Calculated properties

We ran optB86b-vdW on 4L-MoSe₂ in the AbA-BcB-CbC-AcA configuration (stacking order: bottom → top, anions: uppercase) (remark: not checked against measurements; sensitive to the choice of valence shells) and found that its interlayer binding energy (per interface) is 25.10 meV/Å².
We ran G0W0@ωB97X-D3(BJ)//ωB97X-D3(BJ) on gaseous Ir(allyl)(CO)2 (name: (allyl)dicarbonyliridium) (remark: not checked against measurements) and found that its binding energy of occupied level 13 (counted from the highest, with levels of like energy grouped) is 19.1 eV, its binding energy of occupied level 14 (counted from the highest, with levels of like energy grouped) is 22.2 eV, its binding energy of occupied level 15 (counted from the highest, with levels of like energy grouped) is 25.9 eV and its binding energy of occupied level 16 (counted from the highest, with levels of like energy grouped) is 34.4 eV.
We ran r2SCAN with a full core hole on an O atom (neighbours Ga at 1.84 Å (which has 4 O), In at 2.03 Å (4 O), In at 2.23 Å (4 O); 3.54 Å from the defect) at an O vacancy (charge 0; the missing O was bonded to 1 In and 2 Ga; nearest metals In at 1.6 Å, Ga at 1.7 Å, Ga at 2.4 Å, Ga at 3.2 Å and Ga at 3.7 Å) in amorphous In-Ga oxide (In:Ga = 1:2) (1 eV broadening, energy scale calibrated to ZnO's measured peak) (remark: such values missed their lab check; a learned potential made the glass) and found that its onset of the O K-edge absorption (where the cross-section reaches 0.25 Mb) is 531.07 eV, its centroid of the O K-edge absorption (over 528 to 548 eV) is 538.31 eV, its peak energy of the O K-edge absorption (1st of 4 peaks) is 533.2 eV, its peak energy of the O K-edge absorption (2nd of 4 peaks) is 536.7 eV, its peak energy of the O K-edge absorption (3rd of 4 peaks) is 537.9 eV and its peak energy of the O K-edge absorption (4th of 4 peaks) is 540.0 eV.
When an ordered monolayer of the alkyne C6H10 (R-C≡CH → RCC* + ½ H2, R = butyl) on clean tantalum (110) surface (3.72 molecules per square nanometre, with 2 in the computational cell) is calculated with optB88-vdW on rev-vdW-DF2 geometries (remark: not checked against measurements; noisy by about 0.05 eV), the work function of the uncoated surface is 4.99 eV.
We ran LAK on r2SCAN geometries on an O atom (bonded to 2 In and 1 Zn; 2.88 Å from the defect) at interstitial H (charge -1; as H on metal; nearest metals Zn at 1.6 Å, In at 1.9 Å, In at 2.3 Å, Zn at 3.0 Å and Zn at 3.5 Å) in amorphous indium gallium zinc oxide with an atomic ratio of In:Ga:Zn = 3:1:1 (remark: such values missed their lab check; a learned potential made the glass; usually not the lowest form at this charge) and found that its quadrupole coupling C_Q of ¹⁷O is 3.79 MHz.
We ran DD-r2SCAN on Pb on Zr's site in monoclinic ZrO2 (P21/c) (net spin 1 μB at charge +1 and 0 μB at charge 0) (remark: from an extrapolated curve; such barriers missed their lab check, and real ones can be far lower) and found that its classical capture barrier from the configuration-coordinate curves (electron capture at charge +1) is 2.13 eV.
We ran PBEsol at r2SCAN's lattice on a defect pair of S incorporated on the As sublattice and an interstitial H atom (S_As–Hᵢ) in CuAu-I ordered InGaAs₂ (In and Ga in alternate (001) planes (the real alloy is mostly random), charge 0, Cs symmetry, local vibrational mode: the 2nd highest of 5, a bend or wag of H across its bond to Ga) and found that its harmonic wavenumber (64-site cell, one k-point) is 731 cm-1.
When the reaction Si(CH3)(N(C(CH3)(NCH3))(CH3))* → SiN(C(CH3)(NCH3))(CH3)* + CH3* on Ni(111) is calculated with harmonic transition-state theory on r2SCAN+rVV10//rev-vdW-DF2 (remark: the same calculation in rev-vdW-DF2 missed its lab check on barriers), the log10 of the forward rate constant in s⁻¹ (200 °C) is -0.5, the log10 of the forward rate constant in s⁻¹ (300 °C) is 1.9, the log10 of the forward rate constant in s⁻¹ (400 °C) is 3.5 and the log10 of the backward rate constant in s⁻¹ (300 °C, per site at unit coverages) is 5.2.
We ran PBEsol on antipolar orthorhombic (Pbca) Hf0.25Zr0.75O2 with Ca on 6.25% of the cation sites and compensating vacancies on 3.12% of the O sites (stress-free, one quasi-random Zr23Hf7Ca2O62 cell) (remark: not checked against measurements) and found that its shortest edge of the pseudocubic cell is 5.016 Å, its middle edge of the pseudocubic cell is 5.105 Å and its longest edge of the pseudocubic cell is 5.256 Å.
We ran collision-limit rate theory on ωB97M-V//ωB97X-D3(BJ) on the gas-phase ligand-exchange reaction TiH₃F + AlH₃ → TiH₄ + AlH₂F (remark: not checked against measurements; no saddle was found, and the real rate may be far lower; the pair may be trapped as a complex) and found that its log10 of an upper bound on the rate constant in cm³ molecule⁻¹ s⁻¹ (100 °C, high-pressure limit) is -17.1, its log10 of an upper bound on the rate constant in cm³ molecule⁻¹ s⁻¹ (200 °C, high-pressure limit) is -15.4, its log10 of an upper bound on the rate constant in cm³ molecule⁻¹ s⁻¹ (300 °C, high-pressure limit) is -14.3 and its log10 of an upper bound on the rate constant in cm³ molecule⁻¹ s⁻¹ (400 °C, high-pressure limit) is -13.5.
We ran HSE06 on r2SCAN geometries on an H atom (neighbours In at 1.76 Å (which has 4 O); nearest O at 2.65 and 2.79 Å) at an O vacancy holding one H (charge +1; as H on metal; the missing O was bonded to 2 In and 1 Zn; nearest metals In at 2.1 Å, Zn at 2.5 Å, Zn at 2.6 Å, In at 2.7 Å and Zn at 3.2 Å) in amorphous indium gallium zinc oxide with an atomic ratio of In:Ga:Zn = 2:1:2 (remark: such values missed their lab check, which had only other elements; a learned potential made the glass) and found that its quadrupole coupling C_Q of ²H is 0.054 MHz and its field-gradient asymmetry η is 0.12.
When an O vacancy (charge -2; 4.5 Å into the orthorhombic Hf0.5Zr0.5O2 from the interface; nearest its centre are Zr at 1.8 Å, Zr at 2.0 Å and Hf at 2.1 Å) in a stack of (100)-oriented orthorhombic Hf₀.₅Zr₀.₅O₂ on amorphous SiO₂ is calculated with PBEsol on HSE06 geometries (remark: atoms' shifts narrowly missed their lab check; one small model of the interface; the alloy is an ordered stand-in), the initial-state O 1s binding-energy shift caused by the defect (one atom 3.3 Å from the defect's centre) is -0.21 eV, the initial-state Hf 4f binding-energy shift caused by the defect (one atom 3.3 Å from the defect's centre) is -0.46 eV, the initial-state Zr 3d binding-energy shift caused by the defect (one atom 3.4 Å from the defect's centre) is -0.43 eV and the initial-state O 1s binding-energy shift caused by the defect (one atom 3.4 Å from the defect's centre) is -0.33 eV.
We ran optB88-vdW//rev-vdW-DF2 on SiCl₃N(CH₃)₂_ads → SiCl₂N(CH₃)₂_ads + Cl_ads on silicon-terminated Mo₅Si₃(110) (remark: not checked against measurements) and found that its reaction energy (each species adsorbed separately) is -1.56 eV.
When Ta incorporated on the Ga sublattice (Ta_Ga) in wurtzite gallium mononitride (charge +1, spin 1/2, about Cs symmetry, nucleus: Ga with 4 N at 1.93 to 1.97 Å, 3.19 Å from the atom with the most spin) is calculated with HSE06, the quadrupole coupling eQVzz/h of ⁶⁹Ga is 11.8 MHz, the field-gradient asymmetry η is 0.88, the net spin on the atom (in its Voronoi cell) is 0.013 electrons, the net s spin on the atom (in its PAW sphere) is 0.009 electrons, the net p spin on the atom (in its PAW sphere) is 0.006 electrons and the net d spin on the atom (in its PAW sphere) is 0.002 electrons.
We ran rev-vdW-DF2 on HCHO adsorbed on Rh(111) precovered with 11.9 F per nm² (1.01 nm² cell) and found that its shortest bond from adsorbate O to surface Rh is 2.07 Å, its C-H bond length within the adsorbate is 1.10 Å and its C-O bond length within the adsorbate is 1.23 Å.
We ran PBEsol on randomly distributed B interstitials in cubic RuAl (ruthenium monoaluminide) (No. 221) (concentration of 11.8 per 100 host sites) and found that its root-mean-square displacement of the atoms from their lattice sites is 0.27 Å, its largest principal strain against the perfect crystal at equal volume (in any cell, uncertain by up to 2 points) is 1.4 %, its mean number of Al neighbors of an interstitial is 2 and its mean number of Ru neighbors of an interstitial is 4.
When the reactant-side complex (gas-phase protolysis, MoO₂(NH₂)Cl + NH₃ → MoO₂(NH₂)₂ + HCl) (singlet spin state) is calculated with PW6B95-D3(BJ)//ωB97X-D3(BJ) (remark: not checked against measurements), the enthalpy at 298 K relative to the separated reactants is -51.3 kJ/mol.
We ran LAK on r2SCAN geometries on an O atom (neighbours Ga at 1.84 Å (which has 5 O), Ga at 1.85 Å (3 O), Zn at 2.04 Å (5 O); 3.39 Å from the defect) at an O vacancy with two H 2.3 and 2.4 Å away (charge +1; as H2; the missing O was bonded to 3 Ga; the metals nearest to the vacant site are Ga at 1.7 Å, Ga at 2.6 Å, Ga at 2.8 Å, Ga at 2.9 Å and Ga at 3.4 Å) in a-GaZnO (Ga:Zn = 5:1) (remark: a learned potential made the glass; this form is never the stable one in HSE06) and found that its net s spin on the atom (in its PAW sphere) is 0.007 electrons and its net p spin on the atom (in its PAW sphere) is 0.070 electrons.
When a defect pair of a Sc vacancy and an interstitial H atom (V_Sc–Hᵢ) in bixbyite scandium sesquioxide (charge -2, C1 symmetry, local vibrational mode: the highest of 3, mainly a stretch of O-H) is calculated with HSE06 at r2SCAN's lattice (remark: rough, as the stretch pulls hard on its neighbours), the harmonic wavenumber is 3485 cm-1.
We ran HSE06//r2SCAN+rVV10 on initially bare GaAs(110), after adsorbing 0.7 HCl per nm² (1.35 nm² cell) (remark: r2SCAN+rVV10 missed its lab check on level shifts) and found that its highest occupied level of the slab's upper half (relative to vacuum) is -5.58 eV and its lowest unoccupied level of the slab's upper half (relative to vacuum) is -4.10 eV.
When Hf on Al's site next to Zn on Al's site in wurtzite AlN (P63mc) (charge +1, spin 1/2, about Cs symmetry, nucleus: N with 3 Al at 1.90 Å and 1 Zn at 2.19 Å, with the most spin) is calculated with HSE06, the net p spin on the atom (in its PAW sphere) is 0.404 electrons.
We ran RPBE on r2SCAN+rVV10 geometries on single Ca atom on unsupported 1H-phase WS₂ monolayer with a pore left by removing one W and its full shell of six S (remark: the same calculation in r2SCAN+rVV10 missed its lab check; the empty opening is metastable) and found that its binding energy (at its deepest site, against the free atom, positive if bound) is 4.78 eV, its energy relative to the free atom (at the transition state for passing through) is -4.06 eV, its energy relative to an adatom on the pristine sheet (at its deepest site) is -4.53 eV and its energy relative to an adatom on the pristine sheet (at the transition state for passing through) is -3.81 eV.
When a surface As atom (bonded to 3 In, and to Hf of the adsorbate; 0.4 Å below the adsorbate-free surface's top heavy atom) beside the adsorbed product of the step HfCl4 → HfCl3* + Cl* on pristine InAs (110) facet (adsorbate coverage of 0.64 per nm²) is calculated with HSE06 ΔSCF on r2SCAN+rVV10 geometries (remark: its lab check passed, but had no case like this; its calibration, in a metal, may not carry over; the product may have lower forms), the core-level As 3d5/2 binding energy (from the vacuum level of the adsorbate-free surface, calibrated to one measured line) is 45.66 eV.
We ran TASK on r2SCAN+rVV10 geometries on 2H-MoTe₂ (space group P63/mmc) with Sn replacing 4.17% of the Mo atoms (5.4×10²⁰ cm⁻³) (bulk layered compound, periodic impurities in the neutral charge state, lattice vectors from r2SCAN+rVV10 before doping, SOC off) (remark: not checked against measurements) and found that its magnetic moment per dopant is 2 μB, its magnetic moment on Sn is -0.03 μB and its magnetic moment on Sn's neighbors is -0.16 μB.
When the band of the scissor of SiH2 bonded to two Ge (one mode per cell) at the reacting site before the step Cl* + H* → HCl(g) (with both atoms from the first of two neighbouring top atoms that aren't dimerised (SiH-Cl and SiH-H); each site atom also has an outer H) on otherwise H-covered Ge(001)-2×1 whose top layer is Si (computational cell 2.6 nm² in area) is calculated with r2SCAN+rVV10 (remark: not checked against measurements), the infrared intensity (per cell, field normal to the surface) is 19 km/mol.
When Ni incorporated on the In sublattice (Ni_In) in zinc blende indium monophosphide (net spin moment: 3 μB for charge 0, 2 μB for charge -1) is calculated with r²SCAN (remark: from an extrapolated curve; such barriers missed their lab check, and real ones can be far lower), the classical capture barrier from the configuration-coordinate curves (electron capture at charge 0) is 0.43 eV.
When gaseous P(NH2)(OtBu)2 (name: aminobis(tert-butoxy)phosphine) is calculated with ωB97X-D3(BJ), the zero-point energy is 7.680 eV.
When a defect pair of C incorporated on the O sublattice and W incorporated on the Hf sublattice (C_O–W_Hf) in HfZrO₄ (hafnium zirconate) (No. 7) (polar orthorhombic phase, Hf and Zr in alternate (001) planes, charge -1, spin 1/2, on the O site with 1 Hf and 2 Zr at a mean 2.11 Å, about C1 symmetry, nucleus: Zr with 6 O at 2.10 to 2.28 Å and 1 C at 2.15 Å, 3.53 Å from the atom with the most spin) is calculated with DD-PBE0 on HSE06 geometries (remark: hardly checked against measurements for such a metal; the isotropic part is numerically unsure by about 3 MHz; the isotropic part lacks core polarization), the isotropic ⁹¹Zr hyperfine coupling a is 7.57 MHz.
When W_Ni in NiAl(100) (Al-terminated, site depth 1.4 Å) is calculated with rev-vdW-DF2 (remark: this method missed its lab check on pure metals; the clean slab may be magnetic), the substitution energy (W taken from solid W, Ni returned to ferromagnetic solid Ni) is 1.81 eV.
When H-precovered Ir(211) (9.1 × 10¹⁴ H cm⁻²): H₂* → 2 H* (slab area 1.09 × 10⁻¹⁴ cm² per cell) is calculated with rev-vdW-DF2 (remark: this method missed its lab check on clean surfaces' barriers; a stray imaginary mode, so a lower structure may lie near; the saddle is mainly another motion than the bond's breaking), the activation barrier from the adsorbed reactant is 0.11 eV, the reverse activation barrier from the separately adsorbed products is 0.93 eV and the energy of the transition state relative to the gas-phase reactant is 0.05 eV.
We ran HSE06 on an interstitial Ru atom (Ruᵢ) in C-type lanthanum sesquioxide (remark: a lower state may be missing; less sure for a partly filled d or f shell; r2SCAN misplaces the host's 4f levels; the host's gap may be too narrow; this method missed its lab check) and found that its transition level above valence band (+1/0) is 3.74 eV and its transition level below conduction band (+1/0) is 1.20 eV.
We ran r²SCAN on the recoil ejection of Cl from the surface of surface obtained by adding 1.2 Cl atoms per nm² to bare Pt(111) (outermost Cl atom with 3 Cl-Pt bonds to the surface, recoil along the outward surface normal, 0.80 nm² cell, 0 K) and found that its mean length of its Cl-Pt bonds to the surface (before the kick) is 2.47 Å, its Bader charge of the kicked Cl (before the kick) is -0.30 e and its mean Bader charge of the Pt bonded to it (before the kick) is 0.05 e.